Simulation summary

r2SCAN meta-GGA gives titanium niobium silicide (Ti₃Nb₃Si₂) (space group No. 155) an imaginary part of the interband dielectric function at 0.5 eV of 118, an imaginary part of the interband dielectric function at 0.75 eV of 51, an imaginary part of the interband dielectric function at 1 eV of 38, an imaginary part of the interband dielectric function at 1.25 eV of 35, an imaginary part of the interband dielectric function at 1.5 eV of 29 and an imaginary part of the interband dielectric function at 2 eV of 25.
r2SCAN meta-GGA gives strontium rhodium iridium antimonide (Sr₂Rh₄IrSb₃) (space group No. 115) an avg. Bader charge (Sr) of 1.42 e, an avg. Bader charge (Rh) of -0.64 e, an avg. Bader charge (Ir) of -0.56 e and an avg. Bader charge (Sb) of 0.10 e.
r2SCAN+rVV10 gives lanthanum manganese antimonide (La₆MnSb₂) (space group No. 189) a La 5d orbital occupancy per atom of 2.3, an occupied La 5d band center relative to the Fermi level of -1.45 eV, a La 4f orbital occupancy per atom of 0.1, an occupied La 4f band center relative to the Fermi level of -1.18 eV, a Mn 3d orbital occupancy per atom of 5.4 and an occupied Mn 3d band center relative to the Fermi level of -3.21 eV.
r2SCAN+rVV10 predicts that radium magnesium arsenide (Ra₂MgAs₂) (space group No. 72) has a calculated minimum direct band gap of 1.00 eV and a calculated SOC-corrected band gap of 1.01 eV.
r2SCAN+U predicts that Sr₂Ca₂Mn₃TiO₁₂ (space group No. 6) has a shear modulus μ of 108 GPa, a Young's modulus of 273 GPa, a Poisson's coefficient ν of 0.26, a mass per unit volume of 5.03 g/cc, a bulk modulus (K) of 188 GPa and a universal elastic anisotropy index of 0.06.
r2SCAN meta-GGA predicts that magnesium iron cobalt phosphide (MgFeCoP₂) (space group No. 119) has a plasma energy of 3.62 eV, a r.m.s. Fermi speed of 4.63 ×10⁵ m/s, a ρλ of 17.7 ×10⁻¹⁶ Ω m², a minimum plasma energy ħω_p of 3.56 eV, a largest principal plasma frequency of 3.74 eV and a figure of merit ρλ along the optimal transport axis of 16.4 ×10⁻¹⁶ Ω m².
r2SCAN meta-GGA gives magnesium cobalt silicide (MgCoSi₃) (space group No. 65) an avg. Bader charge (Mg) of 1.64 e, an avg. Bader charge (Co) of -1.27 e and an avg. Bader charge (Si) of -0.12 e.
r2SCAN meta-GGA predicts that intermetallic YCu₂Ga₅ (space group No. 71) has a ρλ product along the least favorable axis of 22.0 ×10⁻¹⁶ Ω m².